Simulation summary

[r2SCAN+rVV10] Ir₂Ni₄In₂C (P4/mmm), V_C× center, 36-atom supercell, referenced to the pure elements: formation enthalpy = 0.6 eV
[HSE06] Sc3RuPt2, (10-10) film, about 12 Å thick ({211} on the underlying cubic axes), with Ir for the outermost Pt (remark: doubtful): near-Fermi-level density of states (DOS, window half-width ≈ 0.2 eV) = 0.428 states/eV per atom
[MACE-MPA-0 (machine-learned potential)] VIr5 (Cmmm), (100) surface, 3.8 Å film: surface formation energy = 2.8 J m-2
[HSE06] Zr₂WTi₂C₅ (R3m): near-Fermi-level density of states (DOS, window half-width ≈ 0.4 eV) = 0.179 states/eV per atom